{"formula": "WOCl₂", "sg": "C2/m", "xc": "r2SCAN+U+rVV10", "remark": "the magnetic order is undecided", "maximum local magnetic moment [μ_B]": 0.90, "μ_0M [T]": 0.00, "abs(P(E_F)) [%]": 0.00}
{"formula": "SrTiO₅Te", "sg": "P1̄", "xc": "r²SCAN", "average volume per atom [Å^3/atom]": 16.4}
{"formula": "Co₃Fe₃Si₂", "sg": "R3m", "xc": "r²SCAN", "ΔH_f [eV per atom]": -0.38}
{"formula": "(0 1 1)-oriented CuPtHf surface", "sg": "Cmcm", "xc": "r²SCAN", "surface energy per unit area [J/m2]": 1.90}
{"formula": "ZrScSrN₃", "sg": "Pmmn", "xc": "r²SCAN", "calculated smallest direct band-gap energy E_g,dir [eV]": 0.82}
{"formula": "AlIn₂O₄", "sg": "P2₁/m", "xc": "r²SCAN", "ΔH_f [eV per atom]": -2.23}
{"formula": "AlBi₂O₅", "sg": "P4/mmm", "xc": "r2SCAN+rVV10", "average volume per atom [Å^3/atom]": 13.2}
{"formula": "Zr₄Y₂O₁₁", "sg": "Cm", "xc": "diffusion Monte Carlo on cohesion (with LDA's fixed nodes)", "DMC cohesive energy [eV per atom]": 7.59}
{"formula": "AlFe₂Si", "sg": "P2₁", "xc": "r²SCAN", "bulk modulus K [GPa]": 166}
{"formula": "In₂CoCuSe₅", "sg": "P1", "xc": "r2SCAN+rVV10", "remark": "the magnetic order is undecided", "net magnetic moment μ [μB/atom]": 0.03}
{"formula": "Cu₂Mn", "sg": "I4/mmm", "xc": "r²SCAN", "density ρ [g/cm³]": 8.03, "formation energy with respect to competing phases [meV per atom]": 15, "cohesion energy [eV per atom]": 3.72, "N(E_F) [per eV per atom]": 0.27}
{"formula": "BiGaO3", "sg": "Amm2", "xc": "r²SCAN", "density ρ [g/cm³]": 7.89, "cohesion energy [eV per atom]": 4.38}
{"formula": "Ru₈Sr₇O₂₄", "sg": "P4/mmm", "xc": "r²SCAN", "remark": "the magnetic order is undecided", "maximum local magnetic moment [μ_B]": 1.20, "μ_0M [T]": 0.44, "abs(P(E_F)) [%]": 100}
{"formula": "La3SbTe3", "sg": "R3c", "xc": "r2SCAN+rVV10", "calculated bandgap energy [eV]": 0.84}
{"formula": "NiZn₃Te₅", "sg": "Cmc2₁", "xc": "r2SCAN+rVV10", "ΔH_f [eV per atom]": -0.24}
{"formula": "(213̄0)-oriented Fe₃YSi₂ surface", "sg": "P6/mmm", "xc": "r²SCAN", "surface energy per unit area [J/m2]": 2.15}
{"formula": "HfSc₂MnSe₆", "sg": "P3̄m1", "xc": "r2SCAN+rVV10", "ΔH_f [eV per atom]": -1.60}
{"formula": "NiCs₂As₂", "sg": "Cmcm", "xc": "HSE06", "calculated bandgap energy [eV]": 0.00}
{"formula": "Be₁₅Rh₃₂Si₁₇", "sg": "Im3̄m", "xc": "r²SCAN", "net magnetic moment μ [μB/atom]": 0.00}
{"formula": "TiGeNbTe4", "sg": "R3m", "xc": "r2SCAN+rVV10", "average volume per atom [Å^3/atom]": 26.7}
{"formula": "Y2CrCo3", "sg": "R-3m", "xc": "GGA-PBEsol", "modulus of rigidity (G) [GPa]": 52, "Young's modulus [GPa]": 138}
{"formula": "MgNiMnO4", "sg": "Cmmm", "xc": "r2SCAN+U", "calculated bandgap energy [eV]": 2.35}
{"formula": "GaSbO₄", "sg": "P2₁2₁2", "xc": "r2SCAN+rVV10", "density ρ [g/cm³]": 6.72, "cohesion energy [eV per atom]": 4.73, "observed": "GaSbO4 (tetragonal, P42/mnm): density = 6.57 g/cm³ (powder, from lattice parameters, X-ray density)"}
{"formula": "Co2RhBi3", "sg": "P63/mcm", "case": "double counting: fixed, kelvin: 600", "xc": "PBEsol+DMFT at 600 K with a fixed double counting", "magnetic-ion PDOS normalized to the total DOS at the poorer DMFT gap edge (0 when the gap is absent or determined by a wide band) [%]": 0.00}